DFT results

formula & symmetry & method & calculated Eg [eV] \\
\hline
TaNi2AlGe2 & I4mm & HSE & 0.00 \\